First-principles data

## activated complex in the gas-phase protolytic reaction between Hf(OH)3F and H2O that yields Hf(OH)4 and HF, singlet-state reaction
ωB97X-D3(BJ) results
breaking Hf–F bond length: 2.32 Å
Hf-F Mayer bond order (breaking bond): 0.34
breaking H–O bond length: 1.29 Å
H-O Mayer bond order (breaking bond): 0.36
distance between the Hf and O atoms of the bond being made: 2.10 Å
Mayer bond order of the incipient Hf···O bond: 0.65

## pre-reaction complex of the gas-phase protolysis Hf(NH2)3F + NH3 → Hf(NH2)4 + HF, singlet spin state
ωB97X-D3(BJ) results
Hf-F internuclear distance for the bond broken in going from reactants to products: 1.96 Å
Mayer bond order (MBO) of the Hf–F bond cleaved during the reaction: 0.91
H-N internuclear distance for the bond broken in going from reactants to products: 1.02 Å
Mayer bond order (MBO) of the H–N bond cleaved during the reaction: 0.98
Hf-N bond distance (bond that forms during the reaction): 2.46 Å
bond order (Mayer) of the Hf–N bond formed on going from reactants to products: 0.27